Simulation summary

We ran HSE12s on a (10-10)-oriented surface of Sc6PtSe2 (No. 189) (6.5-Å-thick slab) and found that its average DOS within approximately ±0.2 eV of the Fermi level is 0.913 states/eV per atom. We ran SOGGA11 on In substituting for Sr in Sr4GeS5 (I4) (1 in 16) and found that its net spin magnetic moment per cell is 1 μ_B and its maximum atom-resolved spin moment is 0.340 μ_B.